r2SCAN+rVV10 gives FrBr2 (I4/mmm, No. 139) an ω_max of 218 cm-1, a mean phonon frequency of 70 cm-1, a Debye temperature from the mean phonon frequency of 134 K, a largest phonon band gap of 70 cm-1, a vibrational energy at 0 K of 13.0 meV/atom and a mass-specific isochoric heat capacity at 298 K of 0.193 kJ/(kg K).

r2SCAN+rVV10 predicts that IrSb3S6 (P21/m, No. 11) has an ω_max of 364 cm-1, a mean phonon frequency of 196 cm-1, a Debye temperature from the mean phonon frequency of 377 K, a largest phonon band gap of 8 cm-1, a vibrational energy at 0 K of 36.5 meV/atom and a mass-specific isochoric heat capacity at 298 K of 0.304 kJ/(kg K).

r²SCAN gives YMoN3 (Cmcm, No. 63) an ω_max of 959 cm-1, a highest LO phonon frequency at Γ of 954 cm-1, a mean phonon frequency of 391 cm-1, a Debye temperature from the mean phonon frequency of 749 K, a largest phonon band gap of 0 cm-1 and a vibrational energy at 0 K of 72.6 meV/atom.

r²SCAN gives Cu7Al (Fm-3m) an ω_max of 319 cm-1, a mean phonon frequency of 179 cm-1, a Debye temperature from the mean phonon frequency of 342 K, a largest phonon band gap of 51 cm-1, a vibrational energy at 0 K of 33.2 meV/atom and a mass-specific isochoric heat capacity at 298 K of 0.395 kJ/(kg K).

r2SCAN+rVV10 predicts that Rb6CaI8 (R-3, No. 148) has an ω_max of 183 cm-1, a highest LO phonon frequency at Γ of 183 cm-1, a mean phonon frequency of 69 cm-1, a Debye temperature from the mean phonon frequency of 133 K, a largest phonon band gap of 61 cm-1 and a vibrational energy at 0 K of 12.9 meV/atom.

r²SCAN gives Sr11In3Ga4 (Fm-3m, No. 225) an ω_max of 198 cm-1, a mean phonon frequency of 89 cm-1, a Debye temperature from the mean phonon frequency of 171 K, a largest phonon band gap of 46 cm-1, a vibrational energy at 0 K of 16.6 meV/atom and a mass-specific isochoric heat capacity at 298 K of 0.278 kJ/(kg K).

r2SCAN+U predicts that Ba3HfV2O9 (C2, No. 5) has an ω_max of 780 cm-1, a highest LO phonon frequency at Γ of 778 cm-1, a mean phonon frequency of 309 cm-1, a Debye temperature from the mean phonon frequency of 594 K, a largest phonon band gap of 0 cm-1 and a vibrational energy at 0 K of 57.5 meV/atom.

r²SCAN gives U4CoGa12 (Im-3m, No. 229) an ω_max of 233 cm-1, a mean phonon frequency of 139 cm-1, a Debye temperature from the mean phonon frequency of 268 K, a largest phonon band gap of 31 cm-1, a vibrational energy at 0 K of 25.9 meV/atom and a mass-specific isochoric heat capacity at 298 K of 0.220 kJ/(kg K).

r²SCAN predicts that marcasite-type RuP2 (Pnnm) has an ω_max of 507 cm-1, a mean phonon frequency of 309 cm-1, a Debye temperature from the mean phonon frequency of 592 K, a largest phonon band gap of 0 cm-1, a vibrational energy at 0 K of 57.4 meV/atom and a mass-specific isochoric heat capacity at 298 K of 0.378 kJ/(kg K).

r2SCAN+rVV10 predicts that Rb2MoO2S2 (C2/c, No. 15) has an ω_max of 912 cm-1, a highest LO phonon frequency at Γ of 912 cm-1, a mean phonon frequency of 242 cm-1, a Debye temperature from the mean phonon frequency of 463 K, a largest phonon band gap of 350 cm-1 and a vibrational energy at 0 K of 44.9 meV/atom.

r2SCAN+rVV10 gives ScPoBr (Pmmn, No. 59) an ω_max of 265 cm-1, a highest LO phonon frequency at Γ of 261 cm-1, a mean phonon frequency of 119 cm-1, a Debye temperature from the mean phonon frequency of 228 K, a largest phonon band gap of 25 cm-1 and a vibrational energy at 0 K of 22.1 meV/atom.

r²SCAN predicts that Hf6Pd7Al16 (Fm-3m, No. 225) has an ω_max of 395 cm-1, a mean phonon frequency of 215 cm-1, a Debye temperature from the mean phonon frequency of 413 K, a largest phonon band gap of 19 cm-1, a vibrational energy at 0 K of 40.0 meV/atom and a mass-specific isochoric heat capacity at 298 K of 0.290 kJ/(kg K).

r²SCAN gives K4BaSi3O9 (Ama2, No. 40) an ω_max of 1086 cm-1, a highest LO phonon frequency at Γ of 1083 cm-1, a mean phonon frequency of 376 cm-1, a Debye temperature from the mean phonon frequency of 720 K, a largest phonon band gap of 198 cm-1 and a vibrational energy at 0 K of 69.8 meV/atom.

r2SCAN+rVV10 gives Y5AgSe8 (F-43m, No. 216) an ω_max of 252 cm-1, a highest LO phonon frequency at Γ of 252 cm-1, a mean phonon frequency of 134 cm-1, a Debye temperature from the mean phonon frequency of 257 K, a largest phonon band gap of 0 cm-1 and a vibrational energy at 0 K of 24.9 meV/atom.

r2SCAN+rVV10 gives Ga2Te3 (Cc) an ω_max of 243 cm-1, a highest LO phonon frequency at Γ of 242 cm-1, a mean phonon frequency of 127 cm-1, a Debye temperature from the mean phonon frequency of 243 K, a largest phonon band gap of 34 cm-1 and a vibrational energy at 0 K of 23.5 meV/atom. In the lab, Ga2Te3 (zinc-blende, F-43m) shows a Debye temperature of 245 K (polycrystal, from elastic constants, sound velocities).

r²SCAN predicts that RuIrF6 (P312) has an ω_max of 590 cm-1, a highest LO phonon frequency at Γ of 590 cm-1, a mean phonon frequency of 318 cm-1, a Debye temperature from the mean phonon frequency of 610 K, a largest phonon band gap of 81 cm-1 and a vibrational energy at 0 K of 59.2 meV/atom.

r²SCAN predicts that Y6IrO12 (R-3, No. 148) has an ω_max of 713 cm-1, a mean phonon frequency of 334 cm-1, a Debye temperature from the mean phonon frequency of 641 K, a largest phonon band gap of 20 cm-1, a vibrational energy at 0 K of 62.1 meV/atom and a mass-specific isochoric heat capacity at 298 K of 0.408 kJ/(kg K).

r²SCAN gives CaPdTeO6 (P-31c, No. 163) an ω_max of 698 cm-1, a highest LO phonon frequency at Γ of 696 cm-1, a mean phonon frequency of 395 cm-1, a Debye temperature from the mean phonon frequency of 758 K, a largest phonon band gap of 130 cm-1 and a vibrational energy at 0 K of 73.5 meV/atom.

r²SCAN predicts that Zr3Ni3Sb4 (I-43d, No. 220) has an ω_max of 273 cm-1, a mean phonon frequency of 158 cm-1, a Debye temperature from the mean phonon frequency of 303 K, a largest phonon band gap of 28 cm-1, a vibrational energy at 0 K of 29.4 meV/atom and a mass-specific isochoric heat capacity at 298 K of 0.252 kJ/(kg K).

r²SCAN predicts that K2CdCr2O8·2H2O (P-1) has an ω_max of 3422 cm-1, a highest LO phonon frequency at Γ of 3422 cm-1, a mean phonon frequency of 638 cm-1, a Debye temperature from the mean phonon frequency of 1223 K, a largest phonon band gap of 1567 cm-1 and a vibrational energy at 0 K of 118.6 meV/atom.

r2SCAN+rVV10 gives ordered Cs0.5Li0.5Cl (P4/nmm, No. 129) an ω_max of 417 cm-1, a highest LO phonon frequency at Γ of 417 cm-1, a mean phonon frequency of 149 cm-1, a Debye temperature from the mean phonon frequency of 286 K, a largest phonon band gap of 36 cm-1 and a vibrational energy at 0 K of 27.7 meV/atom.

r²SCAN gives Sm2MoO6 (C2/c, No. 15) an ω_max of 877 cm-1, a highest LO phonon frequency at Γ of 876 cm-1, a mean phonon frequency of 349 cm-1, a Debye temperature from the mean phonon frequency of 670 K, a largest phonon band gap of 91 cm-1 and a vibrational energy at 0 K of 65.0 meV/atom.

r²SCAN gives ordered Ba0.5Sr0.5AgSF (P4mm, No. 99) an ω_max of 366 cm-1, a highest LO phonon frequency at Γ of 366 cm-1, a mean phonon frequency of 155 cm-1, a Debye temperature from the mean phonon frequency of 298 K, a largest phonon band gap of 0 cm-1 and a vibrational energy at 0 K of 28.8 meV/atom.

r2SCAN+U gives AgMo3O6(PO4)2 (P21/m, No. 11) an ω_max of 1204 cm-1, a highest LO phonon frequency at Γ of 1204 cm-1, a mean phonon frequency of 447 cm-1, a Debye temperature from the mean phonon frequency of 857 K, a largest phonon band gap of 133 cm-1 and a vibrational energy at 0 K of 83.0 meV/atom.